{"compound": "HfO3", "space_group": "Cmcm, No. 63", "system": "+0.5% (010) biaxial strain", "method": "rev-vdW-DF2", "remark": "doubtful", "direction-averaged hole mass mh (harmonic mean) [mₑ]": 3.280}
{"compound": "Li4CdN2", "space_group": "C2/m, No. 12", "system": "+1.2% (0001) biaxial strain", "method": "PBEsol", "direction-averaged hole mass mh (harmonic mean) [mₑ]": 1.163, "median optical transition energy [eV]": 3.638, "energy relative to the unstrained structure [meV atom⁻¹]": 1.014, "mean in-plane normal stress in the tension-positive convention [GPa]": 1.586}